{"formula": "one H2 molecule on free-standing monolayer 1H-WS2 with a vacancy of one W and three of its S neighbours (cut from the upper face)", "xc": "RPBE-D3(0) on r2SCAN+rVV10 geometries", "remark": "r2SCAN+rVV10 missed its lab check on the few such cases measured; the defect has reconstructed, with an atom moved to another site; the molecule can also react with the sheet", "upper-side physisorption energy E_ads, negative for binding [eV]": -0.095}
{"formula": "F-decorated V_O near the interface of SiO₂ on Si₀.₇₅Ge₀.₂₅(001) strained to match Si", "case": "0.3 Å from interface 1 on the Si₀.₇₅Ge₀.₂₅ side", "xc": "r2SCAN", "remark": "one site in one model; the same calculation in HSE06 missed its lab check", "Et − Ev (+1/-1), Si₀.₇₅Ge₀.₂₅ [eV]": 0.41}
{"formula": "Si0.5Ge0.5(100)-(2×1), with one H on each dimer atom", "case": "etch step Cl2(g) → Cl (on a further Ge) + Cl (on a further Si), with the surface's Si-Ge parted (the first reaction of Cl2 near the Si-Ge dimer bond of (*Ge)2(*GeH)SiH), near the site: one Ge atom starts bonded to H at 1.54, Si at 2.40, Si at 2.41, Si at 2.44 Å, 1.22 nm² cell", "xc": "rev-vdW-DF2//r2SCAN+rVV10", "remark": "not checked against measurements; one random arrangement of the alloy", "adsorption energy of the unreacted molecule (negative = exothermic) [eV]": -0.26, "reaction energy from the separated reactants to the product [eV]": -3.03}
{"formula": "CH₃CH(CH₃)OH* dissociation to CH₃CH(CH₃)O* + H* on CH₂CHCH₂/Ir(111) with 2.9 CH₂CHCH₂ species/nm²", "case": "A = 1.03 nm²", "xc": "RPBE//rev-vdW-DF2", "coverage-induced shift of the transition-state energy from its clean-surface value, both relative to the gas phase [eV]": 0.66}